{"compound": "HfZrGeSnO₈", "space_group": "I-4", "method": "HSE", "computed direct gap Eg,dir [eV]": 5.318}
{"compound": "LaBiAl₂O₆", "space_group": "R32", "method": "GGA-PBE", "computed direct gap Eg,dir [eV]": 2.781}
{"compound": "Sr₂ScTaO₆", "space_group": "P4/mmm", "method": "GGA-PBE", "computed direct gap Eg,dir [eV]": 1.465}
{"compound": "In₈P₇As", "space_group": "Cm", "method": "HSE", "computed direct gap Eg,dir [eV]": 1.260}
{"compound": "B₂NP", "space_group": "Pmm2", "method": "DFT-LDA", "computed direct gap Eg,dir [eV]": 1.163}
{"compound": "BCT-ZnO", "lab value": "ZnO (P63mc): band gap 3.44 eV (0 K)", "method": "HSE06@PBE", "computed direct gap Eg,dir [eV]": 2.475}
{"compound": "ScInAlN₃", "space_group": "Imm2", "method": "AM05", "computed direct gap Eg,dir [eV]": 2.058}
{"compound": "KYS2", "space_group": "R-3m", "system": "+3% biaxial strain in the (0001) plane, other dimensions held", "method": "GGA-PBE", "computed direct gap Eg,dir [eV]": 3.044}